Sr2Ca2Mg2P2BiSb (Cm) / HSE12s (remark: doubtful: it includes the strain energy of another functional's geometry) / formation energy referenced to the Cmc21 phases of SrCaMgPSb and SrCaMgPBi: 1.142 meV atom⁻¹